DFT results

According to DFT (r2SCAN), an O atom (bonded to 4 Zn; 3.01 Å from the defect) at an O vacancy holding one H (charge -1; as H on metal; the missing O was bonded to 1 In, 1 Ga and 2 Zn; nearest metals Ga at 1.9 Å, Zn at 2.0 Å, Zn at 2.3 Å, In at 2.9 Å and Zn at 3.5 Å) in In-Ga-Zn oxide (amorphous, 1:3:6 metal atomic ratio) (remark: such values missed their lab check; a learned potential made the glass; it may ionize in a larger cell; metals trap two of the electrons, and in HSE06 such forms are almost never as stable as charge +1) has a NQCC C_Q for ¹⁷O of 1.08 MHz and a quadrupolar asymmetry parameter η$_{Q}$ of 0.81.

According to HSE06 + transition-state theory with a kT/h prefactor, regular O atom near the a-HfO$_{2}$/a-InGaZn$_{4}$O$_{7}$ interface (2.9 Å into the amorphous InGaZn4O7 from interface 2, total charge +1, reaction: O-H → H on another O, sought towards the channel's middle) (remark: one path at one site in one model; the reactants have a lower arrangement; not checked against measurements) has a log10 of the forward rate constant (s⁻¹) from the ZPE-corrected barrier at 125 °C of 10.1 and a log10 of the forward rate constant (s⁻¹) from the ZPE-corrected barrier at 400 °C of 11.5.

According to rev-vdW-DF2//r²SCAN+rVV10, the reaction Zn* + 2 F* + 2 SiH4(g) → Zn vacancy + ZnH2(g) + 2 SiH3F(g) at a top Zn atom (originally bonded to 5 F) on ZnF$_{2}$(110) facet (A = 1.65 nm² per surface cell) (remark: r2SCAN+rVV10 missed its lab check on which materials etch) has an overall reaction energy per atom removed of 1.88 eV.

At the hybrid DFT (HSE06) level, O-deficient site (V_O) with added S close to the a-HfO$_{2}$/a-InGa$_{3}$Zn$_{2}$O$_{8}$ interface (in the amorphous InGa$_{3}$Zn$_{2}$O$_{8}$, 0.7 Å away from interface 1) (remark: one site in one model; shallow levels aren't counted; includes a wider rearrangement of the stack) shows a stable defect charge at E$_{F}$ − E$_{V}$ = 0, with E$_{V}$ that of a-InGa$_{3}$Zn$_{2}$O$_{8}$ of 4 e and an equilibrium defect charge in the n-type limit, E$_{F}$ = E$_{C}$ of amorphous InGa$_{3}$Zn$_{2}$O$_{8}$ of 0.00 e.